amorphous 1:4:1 indium-gallium-zinc oxide, Ga atom (with a share of the trapped electrons; neighbours O at 1.85, 1.86 and 1.89 Å; nearest metal In at 2.53 Å; 3.61 Å from the defect) at interstitial H (charge -1; as a hydroxyl; nearest metals Ga at 2.5 Å, Ga at 2.7 Å, In at 2.7 Å, In at 2.7 Å and Zn at 2.8 Å)
functional: HSE06 ΔSCF on r²SCAN geometries
remark: not checked against measurements; a learned potential made the glass; metals trap two of the electrons, and in HSE06 such forms are almost never as stable as charge +1; includes a lasting rearrangement of the glass; without the cell's charged background, about 0.2 eV higher per unit of positive charge
core-electron binding energy shift ΔCEBE of Ga 2p from the Ga mean in the defect-free film: -0.31 eV

amorphous indium gallium oxide with an atomic In:Ga ratio of 3:1, nearest metal to an H on metal at an O vacancy holding one H (charge -1; with two electrons trapped on metals)
functional: LAK ΔSCF on r²SCAN geometries
remark: not checked against measurements; a learned potential made the glass; without the cell's charged background, about 0.2 eV higher per unit of positive charge; most sites may ionize in a larger cell; some sites aren't minima in HSE06; some sites include a lasting rearrangement of the glass; most sites are probably less stable than at charge +1
Ga 2p ⟨ΔE_b⟩ over 7 Ga sites (zero at the mean Ga binding energy of the film without defects): -0.04 eV
Ga 2p CLS (min. of 7 Ga sites, site BE minus average Ga BE in the defect-free film): -0.23 eV
maximum ΔE_B(Ga 2p) over 7 Ga-occupied sites, referenced to the mean for Ga in the defect-free film: 0.23 eV

amorphous In-Ga-Zn oxide (In:Ga:Zn = 1:2:1), Ga atom (neighbours O at 1.86, 1.87 and 1.90 Å; H at 1.57 Å; nearest metal Zn at 2.99 Å; 1.57 Å from the defect) at an O vacancy holding two H (charge +2; as one H on metal and a hydroxyl; the missing O was bonded to 2 Ga and 1 Zn; nearest metals Ga at 1.6 Å, Zn at 2.7 Å, Ga at 2.8 Å, Ga at 2.8 Å and Ga at 3.1 Å)
functional: r²SCAN ΔSCF
remark: not checked against measurements; a learned potential made the glass; without the cell's charged background, about 0.2 eV higher per unit of positive charge
core-electron binding energy shift ΔCEBE of Ga 2p from the Ga mean in the defect-free film: 0.18 eV

amorphous Ga-Zn oxide (Ga:Zn = 2:1), Ga atom (neighbours O at 1.83, 1.83, 1.85 and 1.88 Å; nearest metal Ga at 2.88 Å; 1.93 Å from the defect) at an O vacancy (charge +2; the missing O was bonded to 2 Ga and 1 Zn; nearest metals Ga at 1.9 Å, Ga at 2.2 Å, Zn at 2.5 Å, Ga at 3.4 Å and Ga at 3.5 Å)
functional: LAK ΔSCF on r²SCAN geometries
remark: not checked against measurements; a learned potential made the glass; without the cell's charged background, about 0.2 eV higher per unit of positive charge
core-electron binding energy shift ΔCEBE of Ga 2p from the Ga mean in the defect-free film: 0.62 eV

amorphous 1:3:6 indium-gallium-zinc oxide, Ga atom (with a share of the trapped electrons; neighbours O at 1.86, 1.87 and 1.87 Å; nearest metal Zn at 2.61 Å; 1.63 Å from the defect) at an O vacancy (charge 0; the missing O was bonded to 1 Ga and 3 Zn; nearest metals Ga at 1.6 Å, Zn at 1.7 Å, Zn at 1.8 Å, Zn at 2.7 Å and Zn at 3.0 Å)
functional: r²SCAN ΔSCF
remark: not checked against measurements; a learned potential made the glass
core-electron binding energy shift ΔCEBE of Ga 2p from the Ga mean in the defect-free film: -0.63 eV

wurtzite GaN (P63mc), Sr on Ga's site, charge -1, atom: Ga with 4 N at 1.88 to 1.98 Å, 3.2 Å from the defect
functional: r²SCAN ΔSCF
remark: such values missed their lab check, which had only other elements
Ga 2p BE shift vs. pristine crystal: -0.52 eV
Ga 2p BE shift due to initial-state effects, relative to the perfect lattice: -0.48 eV
final-state relaxation contribution to the Ga 2p BE shift from the perfect-lattice value: -0.04 eV

amorphous In-Ga-Zn oxide (In:Ga:Zn = 3:2:1), Ga atom (with a share of the trapped electrons; neighbours O at 1.90 and 1.90 Å; nearest metal Zn at 2.55 Å; 2.42 Å from the defect) at an O vacancy holding one H (charge -1; as H on metal; the missing O was bonded to 2 In and 1 Ga; nearest metals In at 1.9 Å, In at 2.1 Å, Ga at 2.4 Å, Ga at 3.3 Å and Ga at 3.4 Å)
functional: LAK ΔSCF on r²SCAN geometries
remark: not checked against measurements; a learned potential made the glass; it may ionize in a larger cell; metals trap two of the electrons, and in HSE06 such forms are almost never as stable as charge +1; without the cell's charged background, about 0.2 eV higher per unit of positive charge
core-electron binding energy shift ΔCEBE of Ga 2p from the Ga mean in the defect-free film: -0.40 eV

amorphous Ga-Zn oxide (Ga:Zn = 1:1), Ga atom (with a share of the trapped electrons; neighbours O at 1.86, 1.97 and 2.11 Å; nearest metal Zn at 2.59 Å; 1.55 Å from the defect) at an O vacancy (charge 0; the missing O was bonded to 2 Ga and 1 Zn; nearest metals Ga at 1.6 Å, Zn at 1.7 Å, Ga at 2.8 Å, Zn at 3.0 Å and Ga at 3.2 Å)
functional: LAK ΔSCF on r²SCAN geometries
remark: not checked against measurements; a learned potential made the glass
core-electron binding energy shift ΔCEBE of Ga 2p from the Ga mean in the defect-free film: -0.36 eV

amorphous indium gallium oxide with an atomic In:Ga ratio of 1:1, Ga atom (neighbours O at 1.83, 1.86, 1.86 and 1.89 Å; nearest metal Ga at 3.16 Å; 3.61 Å from the defect) at interstitial H (charge +1; as a hydroxyl; nearest metals Ga at 2.5 Å, In at 2.7 Å, In at 2.7 Å, Ga at 2.8 Å and In at 3.1 Å)
functional: r²SCAN ΔSCF
remark: not checked against measurements; a learned potential made the glass; without the cell's charged background, about 0.2 eV higher per unit of positive charge
core-electron binding energy shift ΔCEBE of Ga 2p from the Ga mean in the defect-free film: 0.24 eV

beta-Ga2O3, lithium–sulfur defect pair (Li(Ga)–S(O)), charge -2, on the O site with 3 Ga at 1.84 to 1.94 Å and the Ga site with 4 O at 1.84 to 1.87 Å, atom: Ga with 5 O at 1.95 to 2.13 Å and 1 S at 2.24 Å, 2.2 Å from the defect
functional: HSE06 ΔSCF on r²SCAN geometries
remark: such values missed their lab check, which had only other elements
ΔE_B(Ga 2p) relative to the same site in the perfect lattice: -0.78 eV
Ga 2p core-level binding energy shift relative to the average over Ga sites in the perfect crystal: -0.82 eV

amorphous indium gallium oxide with an atomic In:Ga ratio of 1:2, Ga atom (neighbours O at 1.87, 1.92, 1.96 and 2.00 Å; H at 1.70 Å; nearest metal In at 3.05 Å; 1.7 Å from the defect) at an O vacancy with one H 2.7 Å away (charge -1; as H on metal; the missing O was bonded to 1 In and 2 Ga; the metals nearest to the vacant site are Ga at 0.8 Å, In at 2.3 Å, Ga at 2.8 Å, Ga at 3.2 Å and Ga at 3.5 Å)
functional: HSE06 ΔSCF on r²SCAN geometries
remark: not checked against measurements; a learned potential made the glass; metals trap two of the electrons, and in HSE06 such forms are almost never as stable as charge +1; without the cell's charged background, about 0.2 eV higher per unit of positive charge
core-electron binding energy shift ΔCEBE of Ga 2p from the Ga mean in the defect-free film: -0.29 eV

pseudomorphic Al0.25Ga0.75N layer on a GaN(0001) substrate, Ga atom (bonded to 3 N at 1.97 to 2.08 Å and 1 Ga at 2.67 Å; 1.8 Å from the defect's centre; 3.5 Å into the GaN from the interface at the Ga face (0001) of GaN) at an N vacancy (charge -1; 4.2 Å into the GaN from the interface at the Ga face (0001) of GaN) in a stack
functional: r²SCAN ΔSCF on HSE06 geometries
remark: atoms' shifts narrowly missed their lab check; one small model of the interface; the alloy is an ordered stand-in
Ga 2p chemical shift relative to the same atom in the absence of the defect: -0.85 eV

amorphous indium gallium oxide with an atomic In:Ga ratio of 2:1, Ga atom (neighbours O at 1.80, 1.84, 1.85 and 1.97 Å; nearest metal In at 3.10 Å), defect-free quenched configuration #5
functional: r²SCAN ΔSCF
remark: not checked against measurements; a learned potential made the glass
core-electron binding energy shift ΔCEBE of Ga 2p from the Ga mean in the defect-free film: 0.04 eV

ZB GaAs, tin–vacancy defect pair (Sn(Ga)–V(As)), charge +2, atom: Ga with 3 As at 2.40 Å, 2.9 Å from the defect
functional: r²SCAN ΔSCF
remark: such values missed their lab check, which had only other elements; one k-point can split like atoms by about 0.3 eV
Ga 2p BE shift vs. pristine crystal: 0.89 eV
Ga 2p BE shift due to initial-state effects, relative to the perfect lattice: 0.98 eV
final-state relaxation contribution to the Ga 2p BE shift from the perfect-lattice value: -0.09 eV

amorphous indium gallium oxide with an atomic In:Ga ratio of 1:5, Ga atom (neighbours O at 1.85, 1.87, 1.91, 1.97 and 2.09 Å; nearest metal Ga at 2.87 Å), defect-free quenched configuration #3
functional: r²SCAN ΔSCF
remark: not checked against measurements; a learned potential made the glass
core-electron binding energy shift ΔCEBE of Ga 2p from the Ga mean in the defect-free film: -0.09 eV

amorphous 1:1:4 indium-gallium-zinc oxide, Ga atom (neighbours O at 1.81, 1.82, 1.85 and 1.87 Å; nearest metal Zn at 3.10 Å), defect-free quenched configuration #6
functional: r²SCAN ΔSCF
remark: not checked against measurements; a learned potential made the glass
core-electron binding energy shift ΔCEBE of Ga 2p from the Ga mean in the defect-free film: -0.40 eV

amorphous gallium zinc oxide with an atomic Ga:Zn ratio of 5:1, Ga atom (neighbours O at 1.82, 1.83 and 1.85 Å; H at 1.58 Å; nearest metal Ga at 3.07 Å; 1.58 Å from the defect) at an O vacancy holding one H (charge +1; as H on metal; the missing O was bonded to 3 Ga; nearest metals Ga at 1.9 Å, Ga at 2.0 Å, Ga at 2.1 Å, Ga at 3.0 Å and Ga at 3.5 Å)
functional: r²SCAN ΔSCF
remark: not checked against measurements; a learned potential made the glass; without the cell's charged background, about 0.2 eV higher per unit of positive charge
core-electron binding energy shift ΔCEBE of Ga 2p from the Ga mean in the defect-free film: -0.50 eV

Al2O3 on Al0.25Ga0.75N(0001), Ga atom (bonded to 3 N at 1.95 to 1.97 Å; 1.9 Å from the defect's centre; 3.5 Å into the Al0.25Ga0.75N from the interface at the Ga face (0001) of Al0.25Ga0.75N) at an N vacancy (charge +1; 4.0 Å into the Al0.25Ga0.75N from the interface at the Ga face (0001) of Al0.25Ga0.75N) in a stack
functional: HSE06 ΔSCF
remark: atoms' shifts narrowly missed their lab check; one small model of the interface; the glass has partly ordered
E_B(Ga 2p) − ⟨E_B⟩(Ga 2p inside defect-free Al0.25Ga0.75N): 0.57 eV